crystal, space group, functional, mean density of states in a window of roughly ±0.2 eV centred on EF [states/eV per atom]
strontium lanthanum nickel sulfide SrLaNi2S6, Fm-3m, DFT (PBEsol), 0.658